a-InGaZnO4 cooled at a rate of 3 × 10¹² K/s, Zn atom (bonded to 4 O; 3.53 Å from the defect) at interstitial H (charge +1; as a hydroxyl; nearest metals In at 2.6 Å, Zn at 2.6 Å, In at 2.6 Å, Ga at 2.7 Å and Zn at 2.9 Å); DFT-r2SCAN (remark: not checked against measurements; a learned potential made the glass; includes a lasting rearrangement of the glass; without the cell's charged background, about 0.2 eV higher per unit of positive charge; with the core hole its sign may differ); initial-state Zn 1s binding-energy shift (relative to its element's mean in the defect-free film): -0.37 eV; initial-state Zn 1s binding-energy shift (relative to the same atom without the defect): -0.06 eV
amorphous oxide with a metal composition of In:Ga:Zn = 2:1:2, Zn atom (bonded to 5 O; 2.69 Å from the defect) at interstitial H (charge -1; as a hydroxyl; nearest metals Ga at 2.4 Å, Zn at 2.4 Å, Zn at 2.6 Å, Zn at 2.7 Å and Zn at 2.9 Å); DFT-r2SCAN (remark: not checked against measurements; a learned potential made the glass; metals trap two of the electrons, and in HSE06 such forms are almost never as stable as charge +1; includes a lasting rearrangement of the glass; without the cell's charged background, about 0.2 eV higher per unit of positive charge; with the core hole its sign may differ); initial-state Zn 1s binding-energy shift (relative to its element's mean in the defect-free film): -0.41 eV; initial-state Zn 1s binding-energy shift (relative to the same atom without the defect): -0.11 eV